tetragonal CaAl2ZrO6 (No. 123)
functional: HSE06@PBE
calculated minimum direct band gap: 4.455 eV